monoclinic WMoSe2Te2 (space group Cm), +2.4% [010] uniaxial strain
functional: DFT (LDA)
hole effective mass mh* harmonically averaged over directions: 1.191 m₀